We ran r2SCAN+rVV10 on Ba2CaSnSe4 (P2/m) (remark: without LO-TO splitting) and found that its highest zone-center phonon is 191 cm-1.
We ran DFT-r2SCAN on Ag5CuF8 (R3m) (remark: has imaginary modes; may be too low, without LO-TO splitting) and found that its highest phonon frequency is 487 cm-1.